Computed values

Calculations on a two-dimensional crystal of WMoS₄ (-1.5% uniaxial strain along the shortest lattice vector) with MACE-MPA-0 (machine-learned potential) yield an energy relative to the unstrained structure of 3.164 meV per atom and a uniaxial membrane stress (negative in compression) of -2.320 N/m. With PET-OMat-S (machine-learned potential), we obtain for Ge₅SiN₈ (R-3m) (-0.8% (0001) biaxial strain) an energy relative to the unstrained structure of 2.342 meV per atom and an average in-plane stress (σ_xx + σ_yy)/2 (tensile > 0) of -4.738 GPa. With PET-OMat-S (machine-learned potential), we obtain for C11b molybdenum digermanide (+1% (001) biaxial strain) an energy relative to the unstrained structure of 3.487 meV per atom and an average in-plane stress (σ_xx + σ_yy)/2 (tensile > 0) of 3.606 GPa. Calculations on MgZn₂S₂Se (P3m1) (-1.5% (0001) biaxial strain) with revPBE yield an energy relative to the unstrained structure of 3.895 meV per atom and an average in-plane stress (σ_xx + σ_yy)/2 (tensile > 0) of -1.813 GPa. Calculations on ZrTi3N4 (C2/m) (+0.75% uniaxial strain along [001]) with GFN1-xTB (tight binding) yield an energy relative to the unstrained structure of 0.510 meV per atom and a uniaxial normal stress (compression negative) of 2.229 GPa. With PBE, we obtain for hafnium titanate (HfTiO₄) (Pc) ([010] axis strained uniaxially by +3.6%) an energy relative to the unstrained structure of 6.895 meV per atom. Calculations on PdIr (R-3m) (-2.4% biaxial strain in the (0001) plane) with PET-OMat-S (machine-learned potential) yield an energy relative to the unstrained structure of 27.70 meV per atom and an average in-plane stress (σ_xx + σ_yy)/2 (tensile > 0) of -13.37 GPa. Calculations on Ge (Ia-3) (-2% biaxial strain in the (111) plane) with PET-OMat-S (machine-learned potential) yield an energy relative to the unstrained structure of 6.471 meV per atom and an average in-plane stress (σ_xx + σ_yy)/2 (tensile > 0) of -2.571 GPa. Calculations on a two-dimensional crystal of AlPN₂ (ε_biax = +1.6% in plane) with PBE+D4 yield an energy relative to the unstrained structure of 8.718 meV per atom and a mean in-plane stress (σ_xx + σ_yy)/2 (negative in compression) of 4.724 N/m. With r2SCAN, we obtain for CdHgZn₂S₄ (P3m1) ((0001) biaxial strain, ε_∥ = +2%, ε_⊥ = 0) an energy relative to the unstrained structure of 7.119 meV per atom and an average in-plane stress (σ_xx + σ_yy)/2 (tensile > 0) of 2.604 GPa. Calculations on tungsten trioxide (WO₃) (P4/nmm) (-3% (001) biaxial strain) with LDA yield an energy relative to the unstrained structure of 37.43 meV per atom and an average in-plane stress (σ_xx + σ_yy)/2 (tensile > 0) of -13.74 GPa. With PBE, we obtain for InAlP2 (P3m1) (-0.5% biaxial strain in the (0001) plane) an energy relative to the unstrained structure of 0.576 meV per atom and an average in-plane stress (σ_xx + σ_yy)/2 (tensile > 0) of -0.781 GPa. Calculations on Mg₃CTe (Pm-3m) (+1.2% (001) biaxial strain) with r2SCAN yield an energy relative to the unstrained structure of 2.299 meV per atom and an average in-plane stress (σ_xx + σ_yy)/2 (tensile > 0) of 1.701 GPa. With PET-OMat-S (machine-learned potential), we obtain for La₄Y₂O₉ (C2/m) (-2.25% (001) biaxial strain) an energy relative to the unstrained structure of 11.87 meV per atom and an average in-plane stress (σ_xx + σ_yy)/2 (tensile > 0) of -5.571 GPa. With SevenNet-l3i5 (machine-learned potential), we obtain for Li₂Ni₃NbO₈ (P6₃mc) (-3% (0001) biaxial strain) an energy relative to the unstrained structure of 10.92 meV per atom and an average in-plane stress (σ_xx + σ_yy)/2 (tensile > 0) of -5.788 GPa. With LDA, we obtain for TlGaTi₂S₆ (Pmm2) ((001) biaxial strain, ε_∥ = +1.6%, ε_⊥ = 0) an energy relative to the unstrained structure of 5.399 meV per atom and an average in-plane stress (σ_xx + σ_yy)/2 (tensile > 0) of 2.409 GPa. Calculations on Hf₂SnGeO₈ (Immm) ((100) biaxial strain, ε_∥ = +1%, ε_⊥ = 0) with r2SCAN yield an energy relative to the unstrained structure of 3.339 meV per atom and an average in-plane stress (σ_xx + σ_yy)/2 (tensile > 0) of 4.486 GPa. Calculations on Ti2Sn2S7Se (P3m1) (-1.6% uniaxial strain along [1-100]) with PET-OMat-S+D3(BJ) (machine-learned potential) yield an energy relative to the unstrained structure of 1.988 meV per atom and a uniaxial normal stress (compression negative) of -1.891 GPa. With LAK, we obtain for zinc-blende aluminum arsenide (F-43m) (-3% (001) biaxial strain) an energy relative to the unstrained structure of 17.65 meV per atom and an average in-plane stress (σ_xx + σ_yy)/2 (tensile > 0) of -4.111 GPa. Calculations on a two-dimensional crystal of tin monosulfide (SnS) (ε_biax = +3% in plane) with LDA yield an energy relative to the unstrained structure of 11.77 meV per atom and a mean in-plane stress (σ_xx + σ_yy)/2 (negative in compression) of 1.505 N/m. With PET-MAD-S 1.6 (machine-learned potential), we obtain for CdZnTe2 (P3m1) (+2% biaxial strain in the (0001) plane, other dimensions held) an energy relative to the unstrained structure of 6.992 meV per atom and an average in-plane stress (σ_xx + σ_yy)/2 (tensile > 0) of 1.705 GPa. Calculations on KNbH₃ (Pm-3m) (+1% (111) biaxial strain) with PBEsol yield an energy relative to the unstrained structure of 0.683 meV per atom and an average in-plane stress (σ_xx + σ_yy)/2 (tensile > 0) of 1.404 GPa. With PET-OMAD-S (machine-learned potential), we obtain for Li₄AgCl₅ (R-3m) ([11-20] axis strained uniaxially by +2%) an energy relative to the unstrained structure of 0.887 meV per atom and a uniaxial normal stress (compression negative) of 0.847 GPa. Calculations on Bi₃SbTe₆ (Pm) ((001) biaxial strain, ε_∥ = +3%, ε_⊥ = 0) with PBE+D3(BJ) yield an energy relative to the unstrained structure of 16.25 meV per atom and an average in-plane stress (σ_xx + σ_yy)/2 (tensile > 0) of 2.446 GPa.